{"compound": "Mn substituting for Ti at the head-to-tail 90° (101) domain wall in tetragonal PbTiO₃", "system": "charge: 0, defect position (nonpolar parent cell): (0.5, 0.5, 0.5), domain-wall area per defect: 89 Å²", "method": "HSE06 on r²SCAN+rVV10 geometries", "remark": "not checked against measurements", "energy of attraction between the defect and the domain wall (negative if they repel) [eV]": 0.067, "energy difference between the two domains (absolute value) [eV]": 0.005}